DFT results

P-6m2 MoC(10-11) on C2/m Ta2Te3(20-1) | r²SCAN+rVV10 | ideal work of separation 1.16 J m-2 | shortest interfacial contact distance 2.71 Å | junction contact potential -0.77 eV
Sn(100) on Al2O3(11−20) (corundum structure) | r²SCAN+rVV10 (remark: this method failed a lab check: a work of adhesion's change between two substrates) | ideal work of separation 0.59 J m-2 | work of adhesion Wad (at most 2γ_metal) 0.59 J m-2 | contact angle θ 90 °; vs experiment: Sn on Al2O3: work of adhesion = 0.204 J/m² (liquid metal, at metal's melting point)
AlSb(110) grown on Bi2In4S9(001) | r²SCAN+rVV10 | ideal work of separation 0.78 J m-2 | shortest interfacial contact distance 2.24 Å | interface dipole barrier -0.31 eV
Ti(10-10) grown on GeSe(100) | r²SCAN+rVV10 (remark: this method failed a lab check: work of separation) | ideal work of separation 2.83 J m-2
Ti4O5(001) grown on AlB2-type YSi2(10-10) | r²SCAN+rVV10 | ideal work of separation 1.87 J m-2 | shortest interfacial contact distance 2.47 Å | junction contact potential -2.49 eV
Ac2O3(0001) grown on NaErS2(0001) | r²SCAN+rVV10 | ideal work of separation 0.53 J m-2 | shortest interfacial contact distance 2.17 Å | interface dipole barrier 1.13 eV
Nb3Si2(100) grown on Ru(0001) | r²SCAN+rVV10 | ideal work of separation 4.38 J m-2 | shortest interfacial contact distance 2.30 Å | junction contact potential -1.74 eV
rhenium diboride-type ReB2(10−10) covered by AgMg(110) | r²SCAN+rVV10 | ideal work of separation 3.05 J m-2 | work of adhesion Wad (at most 2γ_metal) 2.18 J m-2 | contact angle θ 0 ° | interlayer distance at the interface 2.01 Å
Li(100) grown on TiO2(100) (P4_2/mnm) | r²SCAN+rVV10 (remark: this method failed a lab check: work of separation) | ideal work of separation 1.86 J m-2
Ir(100) grown on TiB2(10-12) | r²SCAN+rVV10 | ideal work of separation 5.68 J m-2 | shortest interfacial contact distance 2.13 Å | junction contact potential 2.29 eV
rutile-type IrO2(101) covered by Pt(001) | r²SCAN+rVV10 | ideal work of separation 2.64 J m-2 | work of adhesion Wad (at most 2γ_metal) 2.64 J m-2 | contact angle θ 87 ° | interlayer distance at the interface 1.69 Å
OsSi(100) grown on RuAl2(111) | r²SCAN+rVV10 | ideal work of separation 3.43 J m-2 | shortest interfacial contact distance 2.39 Å | interface dipole barrier 0.48 eV